| Crystal | Symmetry | Method | Calculated electronic band gap [eV] |
|---|---|---|---|
| NaPbCrF6 | P-31c | HSE06 hybrid DFT | 5.18 |
| LiCm₅S₈ | #82 | HSE06 hybrid DFT | 2.44 |